Simulation summary

| compound | system | method | remark | net Cu growth per cycle at 400 °C [atoms/nm²] |
|---|---|---|---|---|
| thermal ALD of Cu on Cu(111) from Cu(hfac)2, then O2, then NH3 | doses: 10 Pa for 2 s then 100 Pa for 10 s then 100 Pa for 10 s, with 5 s purges, hfac: hexafluoroacetylacetonate | a mean-field microkinetic model on r2SCAN+rVV10//rev-vdW-DF2 (worse than guessing on published processes) | this model missed its lab check; the precursor already loosens a ligand as it lands; the model has no sink for the precursor's carbon, so any that stays limits growth; saturation is unsure, as dense layers rebuild the surface; self-limited growth | 1.0 |